Simulation summary

formula; space group; functional; result
intermetallic MnRh₂Be; P4/mmm, tetragonal; PBE; enthalpy of formation -0.4 eV atom⁻¹
AuRbSSe; Cmmm, orthorhombic; r2SCAN+rVV10; B_0 29 GPa
radium praseodymium tungsten oxide (Ra₉Pr₄W₁₁O₄₈); P1, triclinic; r2SCAN; mean atomic volume 17 Å³/atom
Lu2MnPt2; Immm; r2SCAN; "highest magnetic moment on any atom 3.97 Bohr magnetons; volume magnetization μ_0M 0.00 T; absolute DOS spin polarization at E_F 0.0 %; min(E_non-FM) − E_FM -49 meV per magnetic atom"
KAuCO3; Cmmm; HSE06+D3; "computed minimum vertical gap between the valence and conduction bands 1.69 eV; crystal density 5.59 g/cm^3; energy above the lowest-energy combination of other phases 47 meV atom⁻¹"
intermetallic Y₂Co₃; Cmce, orthorhombic; r2SCAN; computed band-gap energy 0.0 eV
CO₈Rb₃V; Cm, monoclinic; r2SCAN; enthalpy of formation -1.8 eV atom⁻¹
F₂ORbSc; I4/mmm, tetragonal; PBE; computed minimum vertical gap between the valence and conduction bands 4.00 eV